When monoclinic WMoO$_{6}$ in C2/m is calculated with DFT (PBE), the max. Γ phonon freq. (computed cell) is 991.5 cm-1 and the E − E(Cmm2, form 1) is 72.75 meV atom⁻¹.
We ran MACE-MPA-0 (machine-learned potential) on ScGa2AlN4 in Cmm2 and found that its max. Γ phonon freq. (computed cell) is 657.5 cm-1 and its energy per atom referenced to the P4mm atomic arrangement is -13.29 meV atom⁻¹.
We ran DFT (PBE) on triclinic Sc$_{2}$InGaO$_{6}$ in P1 (P1 order with 57% unlike pairs) and found that its max. Γ phonon freq. (computed cell) is 663.2 cm-1 and its hole effective mass (harmonic mean over directions) is 2.620 m0.
We ran MACE-MPA-0 (machine-learned potential) on tetragonal CsKSnCl$_{6}$ in P4/nmm and found that its max. Γ phonon freq. (computed cell) is 296.4 cm-1 and its energy per atom referenced to the F$\bar{4}$3m atomic arrangement is -3.532 meV atom⁻¹.
When a two-dimensional crystal of elemental gallium (Ga) is calculated with SevenNet-l3i5 (machine-learned potential) (remark: doubtful), the max. Γ phonon freq. (computed cell) is 143.8 cm-1.
When a two-dimensional crystal of cadmium monoxide (CdO) (+2.4% biaxial strain in its plane) is calculated with SevenNet-l3i5 (machine-learned potential), the max. Γ phonon freq. (computed cell) is 417.9 cm-1, the E(ε) − E(0) is 10.72 meV atom⁻¹ and the average in-plane stress (tensile positive) is 1.215 N/m.
When platinum (Pt) is calculated with MACE-MPA-0 (machine-learned potential), the max. Γ phonon freq. (computed cell) is 179.1 cm-1.
When Na2SrSiS4 in P-421m is calculated with PET-MAD-S 1.6 (machine-learned potential), the max. Γ phonon freq. (computed cell) is 535.3 cm-1 and the energy per atom referenced to the I$\bar{4}$2m atomic arrangement is 80.59 meV atom⁻¹.
When orthorhombic NbWO$_{5}$ in Amm2 is calculated with PET-OMat-S (machine-learned potential), the max. Γ phonon freq. (computed cell) is 840.4 cm-1.
When Nd2MnO4 in Fmmm is calculated with MACE-MPA-0 (machine-learned potential) (remark: doubtful: it relaxed to a cell whose proportions differ from the given one's by over 8%), the max. Γ phonon freq. (computed cell) is 661.4 cm-1.
We ran DFT (r2SCAN) on orthorhombic silver gallium disulfide (AgGaS$_{2}$) in Pmn2$_{1}$ (on the lattice of InGaS2) and found that its max. Γ phonon freq. (computed cell) is 442.9 cm-1.
We ran PW91 on tetragonal InLiO in P4/mmm and found that its max. Γ phonon freq. (computed cell) is 377.9 cm-1.
When rhombohedral TiFeO$_{3}$ in R3m is calculated with PET-OMat-S (machine-learned potential), the max. Γ phonon freq. (computed cell) is 844.6 cm-1.
We ran PET-OMat-S (machine-learned potential) on rhombohedral manganese monoselenide (MnSe) in R$\bar{3}$m (at 4 GPa) and found that its max. Γ phonon freq. (computed cell) is 185.9 cm-1.
When rhombohedral elemental antimony is calculated with PET-MAD-S 1.6 (machine-learned potential), the max. Γ phonon freq. (computed cell) is 159.8 cm-1.
We ran PET-OMat-S (machine-learned potential) on tetragonal platinum manganese (MnPt) in P4/mmm (+3% biaxial strain in the (001) plane) (remark: doubtful: it relaxed to a cell whose proportions differ from the given one's by over 8%) and found that its max. Γ phonon freq. (computed cell) is 217.9 cm-1, its E(ε) − E(0) is 8.372 meV atom⁻¹ and its mean in-plane stress (negative in compression) is 2.326 GPa.